Simulation summary

Compound	Space group	Method	Result
PdRh2Ti3	P4/mmm	r²SCAN	m(Rh) 0.05 μB; m(Pd) 0.06 μB
Eu2BaI6	P-31m	r²SCAN+rVV10	m(Eu) 6.93 μB
PuCu2Cs2O6	C2/m	r²SCAN+U	m(Cu) -0.38 μB; m(Pu) 1.48 μB
Co7Mn	Fm-3m	r²SCAN	m(Mn) 3.31 μB
GaHgF6	P-1	r²SCAN	m(Hg) 0.34 μB
FeLiNa4F8	Cmmm	r²SCAN+U	m(Fe) 4.08 μB
Fe6MnGe6	Immm	r²SCAN	m(Mn) 3.97 μB
Cs4ReO5	I4	r²SCAN+rVV10	m(Re) 0.33 μB
Am4Se7S	P1	r²SCAN	m(S) -0.17 μB
RuSb2O6	P42/mnm	r²SCAN	m(Ru) 0.14 μB
CoMo2Ti3	P4/mmm	r²SCAN	m(Mo) -0.04 μB; m(Co) 1.27 μB
Ce4GePo3	I4/mmm	r²SCAN+rVV10	m(Ge) -0.04 μB
C22H19CuN3O5S	P1	r²SCAN+rVV10	m(Cu) 0.64 μB
Ir4Cu3O12	Im-3	r²SCAN	m(Cu) 0.28 μB; m(Ir) 0.43 μB; m(O) 0.16 μB
WV2Ti	Fm-3m	r²SCAN	m(Ti) 0.66 μB; m(V) 1.05 μB; m(W) -0.43 μB
PtU2C2	I4/mmm	r²SCAN	m(U) 1.32 μB; m(Pt) -0.09 μB; m(C) -0.13 μB